DFT-r2SCAN predicts that Hf2NbWC3 (P-1, #2) has a crystal density of 12.26 g/cc, a mean nearest-neighbour distance of 2.163 angstrom, a lattice constant a of 5.603 angstrom, a unit-cell edge length b of 6.314 angstrom, a c lattice constant of 6.315 angstrom and an average nearest-neighbor distance around W (CN = 4) of 2.144 angstrom.
DFT (LDA) gives a neutral Sn vacancy (V_{Sn}) in Sr2SnSb2 (P4/mbm, #127) (calculated in a cell of 30 atoms) an electronic density of states near the Fermi level (within about 0.4 eV) of 0.447 states/eV per atom.
DFT-HSE06 gives a neutral Ga-on-In antisite (site 3 of 4) in In4GaAl2N7 (Cm) (28-atom cell) a theoretical largest spacing between adjacent energy levels near the Fermi level of 1.761 eV and a theoretical energy separation between the highest filled and lowest empty states of 1.761 eV.
LAK gives BaSr2CaZr2Ti2O12 (R3m, #160) a me* of 1.07 mₑ.
DFT-PBEsol gives substitutional Ru on the Al site (Ru_{Al}) in chalcopyrite AgAlS2 (1 out of 10) a net spin magnetic moment per cell of 1 μB and a maximum atom-resolved spin moment of 0.501 μB.
DFT-PBEsol gives substitutional Ru on the Zn site (Ru_{Zn}) in gahnite (ZnAl2O4) (1 out of 4) a net spin magnetic moment per cell of 4 μB and a maximum atom-resolved spin moment of 2.515 μB.
rev-vdW-DF2 gives substitutional Cl on the S site (Cl_{S}) (next to 1 Hf and 2 Ta) in HfTa2Pt2S10 (P-1, #2) (1 out of 20) (remark: doubtful: it includes the strain energy of another functional's geometry) a substitution energy E_sub of -0.09 eV.
DFT-PBEsol predicts that the (100) surface of BaSr2Pd2 (Cmc21) (6.7 Å film) has an electronic density of states near the Fermi level (within about 0.2 eV) of 0.735 states/eV per atom.
DFT-r2SCAN predicts that the (110) surface of AgAuPdSn (F-43m) (18.4 Å film) (remark: doubtful: the cells may differ in a second way, such as a distortion that only some of them made, so their differences needn't come from the stated change) has a surface formation energy of 0.73 J/m2.
DFT (LDA) gives a (010)-oriented Mg2GeO4 surface (Pbam, #55) (thickness t = 4.5 Å) (remark: doubtful: it includes the strain energy of another functional's geometry) a surface formation energy of 1.89 J/m2.
TASK predicts that substitutional Mg on the Fe site (Mg_{Fe}) in Co2FeSi (Fm-3m, #225) (1 out of 8) has an electronic density of states near the Fermi level (within about 0.4 eV) of 0.156 states/eV per atom, a spin polarization near EF of 76.07 %, a net spin magnetic moment per cell of 42 μB and a maximum atom-resolved spin moment of 3.121 μB.
DFT-PBEsol predicts that V3SiC (Pnma) (remark: without LO-TO splitting) has a highest optical phonon frequency at Γ of 747 cm⁻¹.
DFT-HSE06 gives the (10-10) surface of Cs2SnCl6 (P-3m1) (6.2 Å film) a mean nearest-neighbour distance of 2.690 angstrom, a separation of the film's two opposite outermost atomic planes of 3.683 angstrom and a separation of the closest pair of atoms of 2.424 angstrom.
v2-sregTM predicts that substitutional Sb on the Sn site (Sb_{Sn}) in SnGe4 (Imma, #74) (1 out of 6) has an electronic density of states near the Fermi level (within about 0.4 eV) of 0.215 states/eV per atom.
vdW-DF predicts that substitutional O on the N site (O_{N}) (next to 2 Hf, 2 Ti and 2 Zr) in HfZr2TiN2 (Amm2, #38) (1 out of 8) (remark: doubtful: it includes the strain energy of another functional's geometry) has a substitution energy E_sub of -1.36 eV.
DFT-PBEsol predicts that a neutral Ni vacancy (V_{Ni}) (next to 9 Ni and 1 P) in LaNi8P2 (C2/m, #12) (calculated in a cell of 33 atoms) has an electronic density of states near the Fermi level (within about 0.4 eV) of 0.762 states/eV per atom.
DFT-r2SCAN gives a (11-20)-oriented SrAl2H2 surface (P-3m1, #164) (thickness t = 13.5 Å) an electronic density of states near the Fermi level (within about 0.2 eV) of 0.255 states/eV per atom.
SG4 predicts that Ge substituting for Ga in MgLaPd2Ga (I-4m2) (1 in 5) has an electronic density of states near the Fermi level (within about 0.4 eV) of 0.597 states/eV per atom.
rVV10 gives substitutional Pb on the In site (Pb_{In}) (site 3 of 3) in In3GaSe4 (Cm, #8) (1 out of 12) (remark: doubtful: it relaxed to a cell whose proportions differ from the given one's by over 8%) a substitution energy E_sub of 1.05 eV.
DFT-r2SCAN predicts that Cd4Zn6SeS3Te6 (Cm, #8) has a crystal density of 5.364 g/cc, a mean nearest-neighbour distance of 2.551 angstrom, a lattice constant a of 35.07 angstrom, a unit-cell edge length b of 4.271 angstrom, a c lattice constant of 7.388 angstrom and a β (conventional cell) of 94.07 degrees.
DFT-r2SCAN predicts that substitutional K on the Ba site (K_{Ba}) in BaAl4 (I4/mmm, #139) (K doping level: 20%) has an electronic density of states near the Fermi level (within about 0.4 eV) of 0.239 states/eV per atom.
DFT-PBEsol predicts that Fe substituting for Ru in Ta6VRu (I4/mmm) (1 in 4) has a substitution energy E_sub of 0.92 eV.
DFT-HSE06 predicts that substitutional Hf on the Sc site (Hf_{Sc}) (site 1 of 3) in Y2Sc3InN6 (Pm, #6) (1 out of 6) has a theoretical largest spacing between adjacent energy levels near the Fermi level of 1.179 eV and a theoretical energy separation between the highest filled and lowest empty states of 0.000 eV.
PET-MAD-S 1.6 (machine-learned potential) gives a (110)-oriented B19 WIr surface (Pmma, #51) (thickness t = 10.5 Å) a surface formation energy of 3.43 J/m2.